Calculated properties

pristine TiN(100), reaction [C4H7O]* + Ru(EtCp)(dmpd) → dmpd* + [C4H7O]Ru(EtCp)* (Ru(EtCp)(dmpd) = (2,4-dimethylpentadienyl)(ethylcyclopentadienyl)ruthenium) at a full inhibitor layer of butanal (bound by butanal → C4H7O* + ½ H2; 5.6 per nm²), cell footprint 1.78 nm², gas pressure set to 10 Pa / transition-state theory on optB88-vdW//r2SCAN+rVV10 (remark: not checked against measurements; from a constrained structure, not a true saddle; with estimated vibrations) / Arrhenius activation energy for reaction from the adsorbed state (250 °C) 6.18 eV / log10 of the rate constant from the adsorbed state in s⁻¹ at 250 °C -45.9 / log10 of the reaction probability at 250 °C -57.7
a-SiO$_2$ (4.1 OH/nm²), reaction O-H* + HfCl4 → O-HfCl3* + HCl at a full inhibitor layer of HCOOH (bound by HCOOH + OH* → CHO2* + H2O; 4.1 per nm²), less one molecule per cell,, cell footprint 1.45 nm², gas pressure set to 10 Pa / transition-state theory on r2SCAN+rVV10 (remark: not checked against measurements; one patch of a glass that a learned potential made; the slab has a lower form; with estimated vibrations) / Arrhenius activation energy for reaction from the adsorbed state (250 °C) 0.53 eV / lg(A/s⁻¹) for the forward reaction of the adsorbed reactant, T = 250 °C 13.1 / log10 of the rate constant from the adsorbed state in s⁻¹ at 250 °C 8.0 / log10 of the rate constant of the reverse reaction in s⁻¹ at 250 °C 10.4 / Arrhenius activation energy for desorption of the gaseous product at 250 °C 0.37 eV / log10 A (s⁻¹) for desorption of the gaseous product at 250 °C 15.6